First-principles data

* TaB2 (I41/amd), (100) surface, 9.5 Å film: rVV10 (remark: doubtful: it includes the strain energy of another functional's geometry) surface energy γ 2.5 J m⁻²
* Cd2MgSTe2(010) (No. 44), 6.6 Å thick layer: GGA-PBEsol surface energy γ 0.3 J m⁻²
* W7Cr6 (R-3m), (10-11) surface, 12.4 Å film: BEEF-vdW (remark: doubtful: it includes the strain energy of another functional's geometry) surface energy γ 3.4 J m⁻²
* Al3RhSn2Y3(10-10) (No. 189), 12.4 Å thick layer: vdW-DF3-opt2 (remark: doubtful: it includes the strain energy of another functional's geometry) surface energy γ 1.2 J m⁻²
* Ni2SbZr2(100) (No. 127), 10.2 Å thick layer: HSEsol (remark: doubtful: it includes the strain energy of another functional's geometry) surface energy γ 1.9 J m⁻²
* CaIrSn(100) (No. 129), 6.6 Å thick layer: GGA-PBEsol surface energy γ 1.0 J m⁻²
* CdMgSe3Zn(11-20) (No. 156), 10.4 Å thick layer: PET-OMAD-S (machine-learned potential) surface energy γ 0.4 J m⁻²
* Au2CuTa(110) (No. 99), 10.1 Å thick layer: GGA-PBEsol surface energy γ 1.8 J m⁻²
* Mo4Ta5(110) (No. 139), 13.6 Å thick layer: EAM (force field) surface energy γ 2.1 J m⁻²
* IrScY(010) (No. 62), 12.7 Å thick layer: r2SCAN+SOC surface energy γ 1.3 J m⁻²
* AsIrTe(100) (No. 14), 12.4 Å thick layer: SCAN+rVV10 (remark: doubtful: it includes the strain energy of another functional's geometry) surface energy γ 1.0 J m⁻²
* Ba3CrN3 (P63/m), (0001) surface, 8.1 Å film: r2SCAN+rVV10 surface energy γ 0.8 J m⁻²